{"formula": "Rb2IBr", "sg": "#166", "xc": "HSE", "calculated electronic band gap [eV]": 4.9}
{"formula": "Ca2AlTaO6", "sg": "#99", "xc": "HSE", "calculated electronic band gap [eV]": 4.3}
{"formula": "CuPdCl6", "sg": "#12", "xc": "r²SCAN+U+rVV10", "calculated electronic band gap [eV]": 0.3}
{"formula": "K3Sr2NpO6", "sg": "#12", "xc": "r²SCAN", "calculated electronic band gap [eV]": 1.1}
{"formula": "Ba2GdAg5Se6", "sg": "#12", "xc": "HSE", "calculated electronic band gap [eV]": 1.9}
{"formula": "Pr2NF3", "sg": "#12", "xc": "HSE", "remark": "4f levels left out", "calculated electronic band gap [eV]": 4.0}
{"formula": "tetragonal Ruddlesden-Popper Sr3Hf2O7", "xc": "HSE", "calculated electronic band gap [eV]": 5.3}
{"formula": "Sr2MnN3", "sg": "P-1", "xc": "HSE", "calculated electronic band gap [eV]": 1.7}
{"formula": "CsInO2", "sg": "Pna21", "xc": "HSE", "calculated electronic band gap [eV]": 3.5}
{"formula": "U3Pd3Sb4", "sg": "#220", "xc": "HSE", "calculated electronic band gap [eV]": 1.0}
{"formula": "Rb2HgAuI6", "sg": "#12", "xc": "HSE", "calculated electronic band gap [eV]": 0.7}
{"formula": "Rb2VCl4F", "sg": "#123", "xc": "HSE", "calculated electronic band gap [eV]": 3.2}
{"formula": "MgRuSn", "sg": "#74", "xc": "HSE", "calculated electronic band gap [eV]": 0.0}
{"formula": "Li2CeMoO4", "sg": "#119", "xc": "HSE", "calculated electronic band gap [eV]": 2.3}
{"formula": "Bi2ZnO6", "sg": "#162", "xc": "r²SCAN", "calculated electronic band gap [eV]": 0.1, "experiment": "Bi2ZnO6 (P42/mnm): band gap = 1.8 eV (approximate, n-type conductor)"}
{"formula": "ZnSc2VO6", "sg": "#1", "xc": "r²SCAN+U", "calculated electronic band gap [eV]": 1.3}
{"formula": "Na3La2YS6", "sg": "#12", "xc": "HSE", "calculated electronic band gap [eV]": 3.4}
{"formula": "Y2MnO2Se2", "sg": "#12", "xc": "HSE", "calculated electronic band gap [eV]": 2.8}
{"formula": "Fr5ClF4", "sg": "#12", "xc": "HSE", "calculated electronic band gap [eV]": 5.9}
{"formula": "EuZrSe3", "sg": "#62", "xc": "HSE", "calculated electronic band gap [eV]": 0.6}
{"formula": "NaNbS2", "sg": "#194", "xc": "HSE", "calculated electronic band gap [eV]": 1.1}
{"formula": "NaTmGe2O6", "sg": "#15", "xc": "HSE", "remark": "4f levels left out", "calculated electronic band gap [eV]": 5.4}
{"formula": "Sr9As4S15", "sg": "#160", "xc": "HSE", "calculated electronic band gap [eV]": 2.8}
{"formula": "Ba4Y2Fe2O11", "sg": "#26", "xc": "HSE", "calculated electronic band gap [eV]": 1.8}